DFT results

Q: What does PBEsol give for MgCaZn3O5 (space group Imm2)?
A: The directional harmonic mean hole mass ⟨1/m<sub>h</sub>*⟩⁻¹ is 2.021 m₀.

Q: What does PBEsol give for rhombohedral Al<sub>5</sub>In<sub>2</sub>P<sub>7</sub> (space group #160)?
A: The directional harmonic mean hole mass ⟨1/m<sub>h</sub>*⟩⁻¹ is 0.394 m₀, the G<sub>VRH</sub> is 40.93 GPa, the isotropic Young's modulus in the Voigt–Reuss–Hill (VRH) scheme is 105.0 GPa, the C<sub>11</sub> is 142.5 GPa and the C<sub>12</sub> is 53.03 GPa.

Q: What does MGGAC give for tetragonal AlBaLiSb<sub>2</sub> (space group #119)?
A: The directional harmonic mean hole mass ⟨1/m<sub>h</sub>*⟩⁻¹ is 0.437 m₀.

Q: What does EV93 give for hexagonal CaCsCO<sub>3</sub>F (space group #187) (remark: doubtful)?
A: The directional harmonic mean hole mass ⟨1/m<sub>h</sub>*⟩⁻¹ is 1.813 m₀.

Q: What does PBEsol give for tetragonal Al<sub>2</sub>S<sub>2</sub>Te (space group #109)?
A: The directional harmonic mean hole mass ⟨1/m<sub>h</sub>*⟩⁻¹ is 1.709 m₀, the G<sub>VRH</sub> is 20.05 GPa, the isotropic Young's modulus in the Voigt–Reuss–Hill (VRH) scheme is 48.51 GPa, the C<sub>11</sub> is 60.54 GPa and the C<sub>12</sub> is 9.23 GPa.

Task: estimate the TASK result for trigonal BeBaSbH (space group #156).
Answer: directional harmonic mean hole mass ⟨1/m<sub>h</sub>*⟩⁻¹ 0.403 m₀

Q: What does HSE06 give for BaMgSO (space group Cmcm)?
A: The directional harmonic mean hole mass ⟨1/m<sub>h</sub>*⟩⁻¹ is 0.791 m₀.

Task: estimate the HSE06 result for Au2Ga2Te3Se (space group C2) (remark: doubtful: the gap is so narrow that the bands may be inverted).
Answer: directional harmonic mean hole mass ⟨1/m<sub>h</sub>*⟩⁻¹ 0.063 m₀

Task: estimate the mTASK result for monoclinic NaHClBr (space group #8).
Answer: directional harmonic mean hole mass ⟨1/m<sub>h</sub>*⟩⁻¹ 2.454 m₀

Task: estimate the PBEsol result for rhombohedral NbAlMg<sub>2</sub>O<sub>6</sub> (space group #146).
Answer: directional harmonic mean hole mass ⟨1/m<sub>h</sub>*⟩⁻¹ 1.631 m₀

Task: estimate the HLE16 result for monoclinic AsSAt (space group #11) (remark: doubtful).
Answer: directional harmonic mean hole mass ⟨1/m<sub>h</sub>*⟩⁻¹ 0.375 m₀

Q: What does WC give for rhombohedral LaCaNS (space group #160) (remark: doubtful)?
A: The directional harmonic mean hole mass ⟨1/m<sub>h</sub>*⟩⁻¹ is 0.695 m₀.

Q: What does PBEsol give for orthorhombic InScMgS<sub>4</sub> (space group #74)?
A: The directional harmonic mean hole mass ⟨1/m<sub>h</sub>*⟩⁻¹ is 0.411 m₀, the G<sub>VRH</sub> is 26.83 GPa, the isotropic Young's modulus in the Voigt–Reuss–Hill (VRH) scheme is 71.88 GPa, the Poisson's ratio (Voigt–Reuss–Hill average) is 0.340 and the v<sub>L</sub> (polycrystal) is 5.656 km s⁻¹.

Task: estimate the PBEsol result for Sc2GeSe4 (space group Fd-3m).
Answer: directional harmonic mean hole mass ⟨1/m<sub>h</sub>*⟩⁻¹ 0.331 m₀, G<sub>VRH</sub> 10.15 GPa, isotropic Young's modulus in the Voigt–Reuss–Hill (VRH) scheme 28.69 GPa, C<sub>11</sub> 68.40 GPa and C<sub>12</sub> 48.23 GPa

Task: estimate the LDA result for trigonal MgP<sub>2</sub>O<sub>6</sub> (magnesium metaphosphate) (space group #162).
Answer: directional harmonic mean hole mass ⟨1/m<sub>h</sub>*⟩⁻¹ 2.401 m₀

Task: estimate the r2SCAN+rVV10 result for SnZnTe2 (space group R3m) (remark: doubtful: the gap is so narrow that the bands may be inverted).
Answer: directional harmonic mean hole mass ⟨1/m<sub>h</sub>*⟩⁻¹ 0.235 m₀

Q: What does r2SCAN give for Ba2SrZr3O9 (space group P63/mmc)?
A: The directional harmonic mean hole mass ⟨1/m<sub>h</sub>*⟩⁻¹ is 1.700 m₀ and the highest Gamma-point phonon wavenumber of the calculated cell is 841.1 1/cm.

Task: estimate the r2SCAN result for rhombohedral Al<sub>7</sub>P<sub>5</sub>As<sub>2</sub> (space group #160).
Answer: directional harmonic mean hole mass ⟨1/m<sub>h</sub>*⟩⁻¹ 0.430 m₀

Q: What does MS1 give for monoclinic Nb<sub>2</sub>Cd<sub>2</sub>S<sub>7</sub> (space group #12)?
A: The directional harmonic mean hole mass ⟨1/m<sub>h</sub>*⟩⁻¹ is 1.194 m₀.

Q: What does r2SCAN give for trigonal CaRbSbBr<sub>6</sub> (space group #149) (remark: doubtful: two programs disagree under PBEsol)?
A: The directional harmonic mean hole mass ⟨1/m<sub>h</sub>*⟩⁻¹ is 9.167 m₀.

Task: estimate the r2SCAN result for rhombohedral Al<sub>4</sub>PAs<sub>2</sub>Sb (space group #160).
Answer: directional harmonic mean hole mass ⟨1/m<sub>h</sub>*⟩⁻¹ 0.284 m₀

Task: estimate the r2SCAN+D4 result for trigonal ordered SiSe<sub>0.5</sub>S<sub>1.5</sub> (space group #164).
Answer: directional harmonic mean hole mass ⟨1/m<sub>h</sub>*⟩⁻¹ 0.502 m₀ and mixing energy relative to SiS<sub>2</sub> and SiSe<sub>2</sub> in the P-3m1 structure 12.08 meV atom⁻¹

Q: What does r2SCAN give for hexagonal BiLiSr (space group #194)?
A: The directional harmonic mean hole mass ⟨1/m<sub>h</sub>*⟩⁻¹ is 0.165 m₀.

Q: What does PBEsol give for tetragonal Al<sub>6</sub>P<sub>5</sub>As (space group #115)?
A: The directional harmonic mean hole mass ⟨1/m<sub>h</sub>*⟩⁻¹ is 0.351 m₀, the G<sub>VRH</sub> is 44.60 GPa, the isotropic Young's modulus in the Voigt–Reuss–Hill (VRH) scheme is 113.8 GPa, the C<sub>11</sub> is 152.9 GPa and the C<sub>12</sub> is 36.34 GPa.